When the band of the Mo-Cl stretch of Cl bonded to Mo (one mode per cell) at the reacting site after the step O-MoCl4* + AlMe3 → O-MoMeCl3* + AlMe2Cl (earlier: MoCl5 binds at O-H and loses Cl as HCl) on α-cristobalite SiO2(101) surface with 4.9 single silanol groups per nm² (1.6 nm² cell) is calculated with r²SCAN+rVV10 (remark: such values missed their lab check in r2SCAN+rVV10; the product may have lower forms; less sure, as it couples to atoms that were held), the harmonic wavenumber is 398 cm-1 and the harmonic vibrational frequency upon H-to-D isotopic substitution is 389 cm-1.